HSE06 run on V_O+H complex in a-SnZnO with Sn:Zn = 1:1, mean value over the sites (remark: a learned potential made the glass; not checked against measurements; in r2SCAN it would probably ionise first at some sites) finished: lowest single-hop barrier from metal-bound H to hydroxyl, charge state +1 = 0.94 eV
HISS run on amorphous indium silicon zinc oxide (In:Si:Zn = 3:1:2 in atomic ratio) with interstitial hydrogen, mean value over the sites (remark: a learned potential made the glass; not checked against measurements; in r2SCAN it would probably ionise first at some sites) finished: minimum single-hop migration barrier of H among metal sites, q = -1 = 0.92 eV
HSE06 run on an O vacancy in amorphous In-Sn-Zn oxide (In:Sn:Zn = 4:1:1), mean over 3 sites with 1 In + 1 Sn + 1 Zn around the O site (remark: a learned potential made the glass; not checked against measurements) finished: lowest single-hop vacancy migration barrier, charge +2 = 0.58 eV
r²SCAN run on a-Ga-Zn-O (Ga:Zn = 2:1) containing an Cl_i defect, mean value over the sites (remark: a learned potential made the glass; not checked against measurements; a lower hop is often missed; one hop doesn't show how mobile it is) finished: minimum migration barrier for a single Cl hop in the -1 charge state = 1.27 eV
HSE06 run on an interstitial N2 molecule in amorphous In-Zn oxide (In:Zn = 5:1), mean over sites beside voids (remark: a learned potential made the glass; not checked against measurements; a lower hop is often missed; one hop doesn't show how mobile it is) finished: minimum energy barrier for one N2 hop to another site at charge 0 = 1.76 eV
DD-PBE0 run on (N2)_i in low-density a-InGaZnO4 (ρ = 5.24 g cm⁻³), averaged over sites lining the voids (remark: a learned potential made the glass; not checked against measurements; a lower hop is often missed; one hop doesn't show how mobile it is; the sites that gave a value needn't be typical) finished: minimum energy barrier for one N2 hop to another site at charge 0 = 1.83 eV
HISS run on interstitial H in amorphous In-Ge oxide (In:Ge = 5:1), mean over sites (remark: a learned potential made the glass; not checked against measurements) finished: lowest single-hop barrier for proton transfer to another O, charge +1 = 0.79 eV
DD-PBE0 run on amorphous SnO2 containing an H_i defect, mean value over the sites (remark: a learned potential made the glass; not checked against measurements; only 6 of 18 sites gave a value; in r2SCAN it would probably ionise first at some sites) finished: minimum single-hop migration barrier of H among metal sites, q = -1 = 0.81 eV
HSE06 (relaxed in HSE06) run on O vacancy in amorphous In–Si–O with a cation ratio In:Si of 5:1, mean value over the sites (remark: a learned potential made the glass; not checked against measurements) finished: lowest single-hop vacancy migration barrier, charge +2 = 0.71 eV
r²SCAN run on amorphous indium gallium zinc oxide (In:Ga:Zn = 10:1:1 in atomic ratio) with interstitial chlorine, mean value over the sites (remark: a learned potential made the glass; not checked against measurements; a lower hop is often missed; one hop doesn't show how mobile it is) finished: minimum migration barrier for a single Cl hop in the -1 charge state = 1.90 eV
r²SCAN run on Cl_O in amorphous In-Zn oxide (In:Zn = 2:1), mean value over the sites (remark: a learned potential made the glass; not checked against measurements; only 4 of 8 sites gave a value; a lower hop is often missed; one hop doesn't show how mobile it is; the sites that gave a value needn't be typical) finished: minimum migration barrier for a single Cl hop in the +1 charge state = 1.55 eV
HSE06 run on interstitial H in amorphous In-Sb oxide (In:Sb = 5:1), mean over sites (remark: a learned potential made the glass; not checked against measurements) finished: lowest single-hop barrier for proton transfer to another O, charge +1 = 0.69 eV
HSE06 (relaxed in HSE06) run on interstitial H in amorphous In-Mg-Zn oxide (In:Mg:Zn = 3:1:2), mean over sites (remark: a learned potential made the glass; not checked against measurements; in r2SCAN it would probably ionise first at some sites) finished: minimum single-hop migration barrier of H among metal sites, q = -1 = 0.74 eV
DD-PBE0 run on amorphous indium gallium zinc oxide (In:Ga:Zn = 2:1:3 in atomic ratio) with interstitial oxygen, mean value over the sites (remark: a learned potential made the glass; not checked against measurements; it may sooner change its charge at most sites; a lower hop is often missed) finished: lowest single-hop barrier (charge 0, the O-O bond passes to another pair of O) = 1.57 eV
DD-PBE0 run on interstitial H in amorphous In-Mg oxide (In:Mg = 5:1), mean over sites (remark: a learned potential made the glass; not checked against measurements) finished: lowest single-hop barrier for proton transfer to another O, charge +1 = 0.63 eV
HISS run on an O vacancy in amorphous In-Nb oxide (In:Nb = 5:1), mean over sites (remark: a learned potential made the glass; not checked against measurements; only 5 of 12 sites gave a value; in r2SCAN it would probably ionise first at most sites; a larger cell would probably lower r2SCAN's barrier at most sites) finished: lowest single-hop vacancy migration barrier, charge 0 = 1.93 eV
r²SCAN run on interstitial H in amorphous In-Ga-Sn oxide (In:Ga:Sn = 4:1:1), mean over sites (remark: a learned potential made the glass; not checked against measurements) finished: lowest single-hop barrier for proton transfer to another O, charge +1 = 0.77 eV
DD-PBE0 run on amorphous indium gallium zinc oxide (In:Ga:Zn = 2:3:1 in atomic ratio) with interstitial oxygen, mean value over the sites (remark: a learned potential made the glass; not checked against measurements; it may sooner change its charge at most sites; a lower hop is often missed) finished: lowest single-hop barrier (charge 0, the O-O bond passes to another pair of O) = 1.49 eV
DD-PBE0 run on V_O+H complex in a-InSnO with In:Sn = 1:1, mean value over the sites (remark: a learned potential made the glass; not checked against measurements) finished: lowest single-hop barrier from metal-bound H to hydroxyl, charge state +1 = 0.84 eV
HSE06 run on interstitial O in amorphous In-Ga-Zn oxide (In:Ga:Zn = 4:2:3), mean over sites (remark: a learned potential made the glass; not checked against measurements; it may sooner change its charge at some sites; a lower hop is often missed; the sites that gave a value needn't be typical) finished: lowest single-hop barrier (charge -2, the spare oxide ion moves on) = 0.64 eV
r²SCAN run on interstitial H in amorphous In-Ga-Mg oxide (In:Ga:Mg = 1:1:1), mean over sites (remark: a learned potential made the glass; not checked against measurements; in r2SCAN it would probably ionise first at some sites) finished: minimum single-hop migration barrier of H among metal sites, q = -1 = 0.84 eV
HSE06 run on amorphous indium gallium tin oxide (In:Ga:Sn = 1:1:1 in atomic ratio) with interstitial hydrogen, mean value over the sites (remark: a learned potential made the glass; not checked against measurements; in r2SCAN it would probably ionise first at some sites) finished: minimum single-hop migration barrier of H among metal sites, q = -1 = 0.69 eV
HISS run on interstitial O in amorphous In-Ga-Zn oxide (In:Ga:Zn = 1:1:2), mean over sites (remark: a learned potential made the glass; not checked against measurements; it may sooner change its charge at some sites; a lower hop is often missed) finished: lowest single-hop barrier (charge -2, the spare oxide ion moves on) = 0.96 eV
r²SCAN run on a-In-Ga-O (In:Ga = 1:5) containing an F_i defect, mean value over the sites (remark: a learned potential made the glass; not checked against measurements; a lower hop is often missed; one hop doesn't show how mobile it is) finished: minimum migration barrier for a single F hop in the -1 charge state = 0.92 eV
HSE06 (relaxed in HSE06) run on interstitial Cl in amorphous In-Ga-Zn oxide (In:Ga:Zn = 5:1:3), mean over sites (remark: a learned potential made the glass; not checked against measurements; a lower hop is often missed; one hop doesn't show how mobile it is) finished: minimum migration barrier for a single Cl hop in the -1 charge state = 1.63 eV
HSE06 run on amorphous indium gallium zinc oxide (In:Ga:Zn = 4:1:1 in atomic ratio) with interstitial fluorine, mean value over the sites (remark: a learned potential made the glass; not checked against measurements; a lower hop is often missed; one hop doesn't show how mobile it is) finished: minimum migration barrier for a single F hop in the -1 charge state = 0.99 eV
HSE06 (relaxed in HSE06) run on an interstitial N2 molecule in amorphous In-Ga-Zn oxide (In:Ga:Zn = 1:4:1), mean over sites beside voids (remark: a learned potential made the glass; not checked against measurements; a lower hop is often missed; one hop doesn't show how mobile it is; the sites that gave a value needn't be typical) finished: minimum energy barrier for one N2 hop to another site at charge 0 = 1.92 eV
HISS run on interstitial O in amorphous In-Zn oxide (In:Zn = 1:2), mean over sites (remark: a learned potential made the glass; not checked against measurements; it may sooner change its charge at most sites; a lower hop is often missed) finished: lowest single-hop barrier (charge 0, the O-O bond passes to another pair of O) = 1.80 eV
HSE06 run on interstitial O in amorphous Ga-Zn oxide (Ga:Zn = 5:1), mean over 4 sites with 3 Ga around the defect's anion (remark: a learned potential made the glass; not checked against measurements; a lower hop is often missed) finished: lowest single-hop barrier (charge -2, the spare oxide ion moves on) = 1.10 eV